Simulation summary

Compound, Symmetry, Method, Result
LaAg2Zn10, "Fmmm, orthorhombic", r2SCAN meta-GGA, enthalpy of formation -0.16 eV atom⁻¹
C10H12CdN4O4, "P-1, triclinic", r2SCAN+rVV10, hole mass 9° off the c-axis 20 m0
Ni5Cu4, "I4/mmm, tetragonal", r2SCAN meta-GGA, net magnetic moment μ 0.29 μB per atom
RbFePaO5, C2/c, r2SCAN+U shifted to the HSE06 gap, long-wavelength refractive index 2.22; optical dielectric constant 4.91; index of refraction at 589 nm 2.53; optical birefringence (λ → ∞) 0.343; birefringence Δn at 589 nm 0.793; direct-transition absorption onset at α = 1 × 10⁴ cm⁻¹ 1.71 eV
perovskite RbYbF3, -, r2SCAN meta-GGA, Yb magnetic moment 0.11 Bohr magnetons
AgCuPd2F8, "C2/m, monoclinic", r2SCAN+U, Ag magnetic moment -0.15 Bohr magnetons; Cu magnetic moment 0.79 Bohr magnetons; Pd magnetic moment -0.22 Bohr magnetons
La2Pt3AgSi4, "P-4m2, tetragonal", r2SCAN meta-GGA, bulk modulus B 141 GPa
Sr2NiPt3Ga4, P-4m2, r2SCAN meta-GGA, average volume of strontium atoms by Bader partitioning 17.7 Å3; average volume of nickel atoms by Bader partitioning 16.6 Å3; average volume of platinum atoms by Bader partitioning 26.5 Å3; average volume of gallium atoms by Bader partitioning 15.4 Å3
CaMgCu, "P-62m, hexagonal", r2SCAN meta-GGA, imaginary dielectric function ε_2 (interband only) at 3 eV 5.2; imaginary dielectric function ε_2 (interband only) at 5 eV 2.4
SrNdCuSe3, "Cmcm, orthorhombic", r2SCAN+rVV10, d_NN(Cu–Se) 2.45 angstrom; d_NN(Nd–Se) 2.92 angstrom; d_NN(Sr–Se) 3.10 angstrom
La6Ru3Ag, "P2_1/m, monoclinic", r2SCAN meta-GGA, enthalpy of formation -0.27 eV atom⁻¹
Na2PbUO6, "R3, rhombohedral", r2SCAN meta-GGA, electron occupation of the 5f subshell per uranium atom 2.5; centre of gravity of the occupied U 5f states with respect to the top of the valence band -1.87 eV; electron occupation of the 2p subshell per oxygen atom 4.7; centre of gravity of the occupied O 2p states with respect to the top of the valence band -1.90 eV
Hf2ZrNiPd3As4, Pm, r2SCAN meta-GGA, enthalpy of formation -0.84 eV atom⁻¹
Cr4As3P, "Pmm2, orthorhombic", r2SCAN meta-GGA, electron occupation of the 3d subshell per chromium atom 4.9; band center ε_3d − E_F of occupied Cr states -2.76 eV; electron occupation of the 4s subshell per arsenic atom 1.6; band center ε_4s − E_F of occupied As states -11.67 eV; electron occupation of the 4p subshell per arsenic atom 3.8; band center ε_4p − E_F of occupied As states -3.74 eV
AuTaTe5, "Cmcm, orthorhombic", r2SCAN+rVV10, d_NN(Au–Te) 2.76 angstrom; d_NN(Ta–Te) 2.86 angstrom
V2Ni9Cu, "P4/mmm, tetragonal", r2SCAN meta-GGA, real part ε_1 of the complex permittivity for 633 nm light -11; dielectric loss factor ε″ at 633 nm wavelength 46